formula; symmetry; case; method; phonon contribution to the basal-plane electrical resistivity at 300 K [micro-ohm cm]; ρc (phonon-limited, 300 K) [micro-ohm cm]; electron-phonon coupling constant λ; electronic mean free path at T = 300 K [nm]
YCaB4; P6/mmm; at the lattice parameters of CaScB4; r2SCAN; 18.26; 163.7; 0.418; 9.022